Sr3CaO4 in Pm-3m | r2SCAN | atomic volume: 16 Å³/atom
ZnGa2GeP4 in I-42m | HSE06 | calculated direct band gap: 2.17 eV | mass density: 4.11 g cm⁻³ | energy above the convex hull of competing phases: 2 meV per atom
PtTiO4 in Cmmm, temperature: 300 | r²SCAN+U | lattice thermal conductivity along the most conductive direction at 300 K (BTE, r2SCAN+U): 48.72 W m⁻¹ K⁻¹ | directionally averaged isotopically pure lattice thermal conductivity κ_lat at 300 K from the Boltzmann transport equation with r²SCAN+U: 29.60 W m⁻¹ K⁻¹ | four-phonon contribution to the total scattering rate of heat-carrying phonons at 300 K (BTE, r2SCAN+U): 5.7 % | phonon mean free path at 50% cumulative lattice thermal conductivity at 300 K (BTE, r2SCAN+U): 54.5 nm | a-axis lattice thermal conductivity κ_lat at 300 K (r2SCAN+U, phonon BTE): 19.48 W m⁻¹ K⁻¹ | b-axis lattice thermal conductivity κ_l at T = 300 K from Boltzmann transport theory at the r²SCAN+U level: 19.86 W m⁻¹ K⁻¹
TeO2 in Pbca | r2SCAN | m_e*: 0.90 m0
chalcopyrite CuAlTe2 | a model fitted to full electron-phonon transport (PBEsol, on bands fitted to HSE06's, with spin-orbit coupling) | optimised power factor S²σ for hole doping (directional mean, model calibrated on full matrix elements): 20 μW/(cm K²)
LiVRhIn in F-43m | r2SCAN | modulus of rigidity: 51 GPa | E: 137 GPa
Zr2SiSe in P63/mmc | r2SCAN | formation enthalpy: -1.2 eV/atom
Sc4AlB4N3 in R-3m | PBEsol | mass density: 3.85 g cm⁻³ | energy above the convex hull of competing phases: 130 meV per atom | D(E_F): 0.17 per eV per atom
Li7NbO6 in R3 | r2SCAN | bulk modulus B: 102 GPa
In4Sn in I4/m, start: r²SCAN | G0W0@r²SCAN | G0W0 electron lifetime at 2 eV: 11.9 fs | λ_IMFP of electrons at an energy of 2 eV (G0W0): 16.1 nm | G0W0 quasiparticle lifetime of holes 2 eV below the Fermi level: 8.9 fs | G0W0 hole inelastic mean free path at 2 eV: 10.2 nm | λ_IMFP of electrons at an energy of 5 eV (G0W0): 3.0 nm
Ca2InO(OH)3 in R3m, gap: G0W0 | the Bethe-Salpeter equation (on r²SCAN's bands, from G0W0's gap), with any spin-orbit correction | E_opt (lowest bright exciton, with any SOC correction): 2.37 eV
Ra2CuO3 in Cmcm | r²SCAN+U with independent particles and r²SCAN+U's gap, at long wavelengths | Δn(ω→0) in the IPA: 0.323 | n(0) (IPA): 2.36
BaIrSi3 in I4mm, (112) surface | r2SCAN | γ_surf: 0.9 J/m²
Ti3MoC3 in Cmcm | r²SCAN+rVV10 | magnetic moment per atom: 0.0 μB/atom
delafossite AgGaO2 in R-3m, carriers: holes, per-atom: 0.05 | r2SCAN | r2SCAN T_c for p-type doping of 0.05 holes per atom: 0.0 K | r2SCAN superconducting transition temperature from anisotropic theory with 0.05 holes per atom: 0.0 K | EPC constant λ at a p-type doping level of 0.05 holes/atom (r2SCAN): 0.24 | logarithmic average phonon frequency ω_log at 0.05 holes per atom in r2SCAN: 33.4 meV
Ca3Ti2O7 in Pnma | r2SCAN | magnetic moment per atom: 0.0 μB/atom
NdBiBr in P4/nmm | r²SCAN+rVV10 | formation enthalpy: -1.3 eV/atom
Y2GeO5 in Pnma, temperature: 300 | Boltzmann equation in the hybrid HSE06 | average lattice thermal conductivity at 300 K from the Boltzmann transport equation (HSE06): 8.15 W m⁻¹ K⁻¹ | phonon thermal conductivity κ_ph in the direction where it is lowest, from the Boltzmann equation with HSE06 at 300 K: 6.32 W m⁻¹ K⁻¹ | κ_ph anisotropy ratio (max/min, 300 K, HSE06-BTE): 1.80 | average phonon broadening relative to mode frequency at 300 K from the BTE with the HSE06 hybrid functional: 2.11 % | κ_C/(κ_P + κ_C) at 300 K (phonon BTE, HSE06): 6.59 %
Ba3PdO4 in Pmmm, start: r²SCAN | GW (G0W0@r²SCAN) | calculated energy band gap: 1.8 eV
AcPb3 in Pm-3m, (221) surface | r2SCAN | work function: 3.4 eV
BaNi7Al4Ti2O18 in P-1, temperature: 300 | r²SCAN+U | four-phonon contribution to the total scattering rate of heat-carrying phonons at 300 K (BTE, r2SCAN+U): 4.3 % | phonon mean free path at 50% cumulative lattice thermal conductivity at 300 K (BTE, r2SCAN+U): 22.4 nm
SiB4O8 in Pba2 | r2SCAN | mass density: 3.15 g cm⁻³ | energy above the convex hull of competing phases: 56 meV per atom | atomisation energy per atom: 6.61 eV/atom
BeSiO3 in Aem2 | DD-RSH-CAM | calculated energy band gap: 10.3 eV
MgCdSb4 in F222, temperature: 600, bands: hse06, carriers: electrons, doping: 19 | r²SCAN's bands fitted to HSE06's (with spin-orbit coupling) | band gap used in the calculation (HSE06 with spin-orbit coupling): 0.94 eV
Zn16Zr15TiN32 in P3m1 | r²SCAN, for one domain at 0 K | magnitude of the longitudinal piezoelectric coefficient d_33 along c: 1.6 pC/N
CuIn in P6/mmm | r²SCAN+rVV10, from the Fermi surface | ⟨ω_p⟩: 6.59 eV
ScTi7O12 in Pca21, (111) surface | r2SCAN | γ_surf: 1.0 J/m²
KSnS2 in R-3m | r2SCAN | magnetic moment per atom: 0.0 μB/atom
Mn15FeO32(NO2) in P1 | r²SCAN+U | magnetic moment per atom: 0.0 μB/atom
Na3LiFeH6 in R-3c | r²SCAN+rVV10 | bulk modulus B: 40 GPa
HgCdTe2 in P-4m2 | r²SCAN+rVV10 with independent particles and HSE06's gap, where absorption reaches 1 per μm | optical absorption edge taken at α = 1 μm⁻¹: 0.76 eV
zavaritskite (BiOF) in P4/nmm | r2SCAN | high-frequency relative permittivity used in polaron modelling: 4.58